Within PET-OMat-S (machine-learned potential), Hf3CoNi2P3 (space group Amm2) is found to have a min. optical phonon freq. at Γ (imag. as negative) of 100.1 cm⁻¹. indium trifluoride (space group Pm-3m, #221) was studied in CHGNet 0.3.0+D3(BJ) (machine-learned potential), where its min. optical phonon freq. at Γ (imag. as negative) equals 22.19 cm⁻¹. GaAl2Sb3 (space group P3m1) was studied in DFT-PBEsol, where its min. optical phonon freq. at Γ (imag. as negative) equals 42.32 cm⁻¹. A sheet of Mo4S3O5 was studied in PET-OMat-S (machine-learned potential), where its min. optical phonon freq. at Γ (imag. as negative) equals 170.5 cm⁻¹. B2NP (space group P3m1, #156) ([1-100] axis strained uniaxially by -0.5%) was studied in DFT (LDA), where its min. optical phonon freq. at Γ (imag. as negative) equals 269.1 cm⁻¹. Within r2SCAN+rVV10, zirconium silicon telluride (space group P4/nmm, #129) ((100) plane strained biaxially by +1%) is found to have a min. optical phonon freq. at Γ (imag. as negative) of 70.03 cm⁻¹. Within SevenNet-l3i5 (machine-learned potential), Na2Mg2CS (space group P4mm, #99) is found to have a min. optical phonon freq. at Γ (imag. as negative) of 25.98 cm⁻¹. Within MACE-MPA-0+D3(BJ) (machine-learned potential), WMoSe2Te2 (space group P3m1, #156) ([1-100] axis strained uniaxially by -2.4%) is found to have a min. optical phonon freq. at Γ (imag. as negative) of 16.88 cm⁻¹. SnPbSi6 (space group R3m, #160) was studied in DFT-PBEsol, where its min. optical phonon freq. at Γ (imag. as negative) equals 45.15 cm⁻¹. Experiment gives ZnS (phase not stated) an electronic permittivity of 5.07 (300 K). wurtzite ZnS (space group P63mc) was studied in DFT-PBEsol, where its min. optical phonon freq. at Γ (imag. as negative) equals 65.13 cm⁻¹ and its orientationally averaged electronic relative permittivity ε_r,∞ equals 5.991. AgCuSn (space group I4/mmm, #139) was studied in DFT-PBEsol, where its min. optical phonon freq. at Γ (imag. as negative) equals 68.35 cm⁻¹. Within r2SCAN+D3(BJ), Sn2GeSe6 (space group P-31m) (+1.2% biaxial strain in the (0001) plane) is found to have a min. optical phonon freq. at Γ (imag. as negative) of 57.75 cm⁻¹. Within MACE-MPA-0 (machine-learned potential), YbSi (space group Cmcm, #63) ([100] axis strained uniaxially by +1.6%) is found to have a min. optical phonon freq. at Γ (imag. as negative) of 62.85 cm⁻¹. Cd3Mg2S4Se (space group R3m, #160) was studied in PET-OMat-S (machine-learned potential), where its min. optical phonon freq. at Γ (imag. as negative) equals 29.80 cm⁻¹. Within PET-MAD-S 1.6 (machine-learned potential), InBN2 (space group P-4m2) is found to have a min. optical phonon freq. at Γ (imag. as negative) of 244.4 cm⁻¹. Within DFT-PBE, K2LiFeF6 (space group P-3m1) is found to have a min. optical phonon freq. at Γ (imag. as negative) of -29.87 cm⁻¹. Within MACE-MPA-0 (machine-learned potential), β-trilithium nitride (space group P63/mmc, #194) is found to have a min. optical phonon freq. at Γ (imag. as negative) of 237.2 cm⁻¹. LaCu2 (space group P6/mmm, #191) (P = 2 GPa) was studied in DFT-PBEsol, where its min. optical phonon freq. at Γ (imag. as negative) equals 132.5 cm⁻¹. ScCu4In3O8 (space group C2/m) was studied in MACE-MPA-0 (machine-learned potential), where its min. optical phonon freq. at Γ (imag. as negative) equals 57.45 cm⁻¹. Within DFT-PBE, tungsten dinitride (space group P63/mmc, #194) is found to have a min. optical phonon freq. at Γ (imag. as negative) of 120.9 cm⁻¹, an orientationally averaged electronic relative permittivity ε_r,∞ of 14.13 and a static refractive index n(0) averaged over directions of 3.759. Within DFT-PBEsol, ZrTaNbVC4 (space group R3m, #160) is found to have a min. optical phonon freq. at Γ (imag. as negative) of 113.2 cm⁻¹. Within DFT-PBE, hafnon (hafnium(IV) silicate) (applied [100]–[001] shear of +2.25%) is found to have a min. optical phonon freq. at Γ (imag. as negative) of 144.3 cm⁻¹. TaVN2 (space group Pmm2) (-2% uniaxial strain along [100]) was studied in DFT-PBE, where its min. optical phonon freq. at Γ (imag. as negative) equals 235.3 cm⁻¹. NaYbTe2 (space group R-3m, #166) was studied in DFT-PBE, where its min. optical phonon freq. at Γ (imag. as negative) equals 89.95 cm⁻¹, its orientationally averaged electronic relative permittivity ε_r,∞ equals 7.335, its static refractive index n(0) averaged over directions equals 2.708 and its birefringence (n_e − n_o) equals -0.432.